[PBEsol+DMFT] hexagonal Ti6PtAl2 [P-62m, no. 189], lattice fixed to that of Hf6PtAl2: maximum long-time d-shell magnetic moment in the paramagnetic phase = 0.366 μB, highest instantaneous on-site magnetic moment of the d electrons = 1.718 μB, mass enhancement m*/m = 1.324
[PBEsol+DMFT] orthorhombic CrMnSb2O8 [Cmmm, no. 65], under +1.5% shear between [010] and [100]: maximum long-time d-shell magnetic moment in the paramagnetic phase = 3.880 μB, highest instantaneous on-site magnetic moment of the d electrons = 3.952 μB